Task: estimate the GGA-PBEsol result for Sn incorporated on the Si sublattice in CaCo₂SiGe (I4mm, no. 107) (1 in 5).
Answer: density of states within about 0.4 eV of the Fermi level 0.558 states/eV per atom

Task: estimate the HSEsol result for tetraberyllium boride (P4/nmm, no. 129).
Answer: density of states within about 0.4 eV of the Fermi level 0.075 states/eV per atom

Task: estimate the GGA-PBEsol result for Zr incorporated on the Ni sublattice in L12 Ni₃Sn (1 in 24).
Answer: density of states within about 0.4 eV of the Fermi level 0.652 states/eV per atom

Q: What does r2SCAN+rVV10 give for Y₆AgAuZn₄ (I4/mmm, no. 139)?
A: The density of states within about 0.4 eV of the Fermi level is 0.680 states/eV per atom.

Q: What does GGA-PBEsol give for ScV3Ru4 (P4/mmm)?
A: The density of states within about 0.4 eV of the Fermi level is 1.216 states/eV per atom.

Task: estimate the GGA-PBEsol result for Y₂MnPt₃Si₄ (P4̄m2, no. 115).
Answer: density of states within about 0.4 eV of the Fermi level 0.540 states/eV per atom

Q: What does GGA-PBEsol give for CrW₅Os₂S₈ (P1, no. 1)?
A: The density of states within about 0.4 eV of the Fermi level is 0.432 states/eV per atom, the shear modulus (Hill average) is 87.61 GPa, the Young's modulus (Hill average) is 226.5 GPa, the highest zone-centre vibration of the computed cell is 502.3 cm⁻¹, the energy of mixing from W3OsS4 and Cr3OsS4 in the P-1 structure is 5.649 meV/atom and the Poisson's ratio (Hill average) is 0.292.

Q: What does rev-vdW-DF2 give for Sc10Ge3Te3 (P-62m)?
A: The density of states within about 0.4 eV of the Fermi level is 0.827 states/eV per atom.